formula  space group  functional  remark  bulk over shear modulus  longitudinal sound speed [km/s]  transverse sound speed [km/s]  mean sound speed [km/s]  Debye temperature [K]  minimum lattice thermal conductivity [W/(m K)]
C4H14MnN8O6  P-1  r²SCAN+rVV10  -  2.88  4.52  2.20  2.48  350  1.1
TiPdCuAl  F-43m, no. 216  r2SCAN  metallic, and in good metals electrons carry most of the heat  3.23  5.65  2.65  2.98  366  1.0